Simulation summary

crystal	symmetry	method	volume [Å³ per atom]
BaCo2N2	I4/mcm	DFT (r2SCAN)	16